Simulation summary

LuScBiTe (space group P1) by vdW-DF-cx -> density of states within about 0.4 eV of the Fermi level 0.553 states/eV per atom